Computed values

compound, space group, system, theory, remark, result
4H-SiC, P63mc, "Be on C's site, on the quasi-cubic site of C, net spin 1 μB at charge +3 and 0 μB at charge +2", DD-r2SCAN, "it has rearranged away from the named sites; a lower electronic state was found; from an extrapolated curve; such barriers missed their lab check, and real ones can be far lower", "Eb,n (classical, CC diagram, q = +3 before capture) 1.45 eV"
monoclinic HfO2, P2_1/c, "arsenic-for-oxygen substitution, at the O site with 3 Hf neighbors (average distance 2.08 Å), spin moment 1 μB in the 0 charge state and 0 μB in the -1 charge state", HISS, "one charge is never the lowest (negative U); such barriers missed their lab check, and real ones can be far lower", "Eb,n (classical, CC diagram, q = 0 before capture) 0.56 eV; Marcus-theory energy barrier to electron capture, initial charge 0 0.57 eV"